Crystal & Case & Theory & Remark & TS Ni···Cl distance (bond cleavage) [Å] & Cl-H separation at the saddle point for the nascent bond [Å] & ν‡ (magnitude of the imaginary frequency, fixed slab) [cm⁻¹] & Bader charge on the adsorbate in the transition state (net) [e] & Zero-point energy contribution to the forward activation barrier [eV] \\
\hline
NiCl$_{2}$* + H* -> NiCl* + HCl* on Ni/Si-terminated NiSi(111), H precoverage 2.6 per nm² & supercell area of 1.16 nm² & rev-vdW-DF2 & the layer rearranges into a higher form than its reference, and a lower one may exist; the barrier may be too low, as DFT didn't follow the whole path & 2.36 & 1.54 & 398 & -0.79 & -0.11 \\